Simulation summary

HSE06@PBE predicts that a two-dimensional crystal of ZrSSe (two layers, turned 180°, S over S) has a calculated smallest direct gap of 2.281 eV.
As measured, LaYO3 (Pnma) has a static permittivity of 29 (film, La2O3 and Y2O3 combined 1:1). PBEsol gives lanthanum yttrium oxide (space group #156) (1 + 1 superlattice) a static dielectric constant of 22.
SevenNet-l3i5 (machine-learned potential) gives CeLaTa2S2 (space group P4mm) a formation energy of -0.8 eV per atom.
r2SCAN+rVV10 gives Mo2S2TeSe (space group #160) (1 + 1 superlattice) a volume of 20 Å³ per atom.
LDA gives Sc2TaNbO8 (space group P-1) (2 + 2 superlattice) a density of 6.110 g/cm³, a lattice constant a of 4.758 Å, a lattice constant b of 5.593 Å, a lattice constant c of 10.05 Å, a mean distance from Ta to its 6 nearest neighbours of 1.982 Å and a mean distance from Nb to its 6 nearest neighbours of 1.982 Å.
SevenNet-0 (machine-learned potential) predicts that Sc2AlGaN4 (space group Cm) (1 + 1 superlattice) has a formation energy of -1.3 eV per atom.
r2SCAN gives Hf2GeSiO8 (space group #82) an electron effective mass of 1.33 electron masses.
PET-OMat-S (machine-learned potential) gives NiCuAl2 (space group P4/mmm) a bulk modulus of 137 GPa.